Computed values

Formula  Symmetry  Functional  Distance to the next valence band [eV]
Cd2Nb2O7  Ima2, No. 46  r2SCAN meta-GGA  0.00
LaAgGe2S6  C2/c, No. 15  r2SCAN meta-GGA  0.18
ZnBe2S3  Fdd2, No. 43  r2SCAN meta-GGA  0.00
C15H14N3O2Pd  P-1, No. 2  r2SCAN+rVV10  0.42
C9H7BrCuN3O2  P-1, No. 2  r2SCAN+rVV10  0.02
Rb3AuSi4  Pmmn, No. 59  r2SCAN meta-GGA  0.00
YScS3  Pnma, No. 62  r2SCAN meta-GGA  0.10
TlInAs2O7  P-1, No. 2  r2SCAN meta-GGA  0.00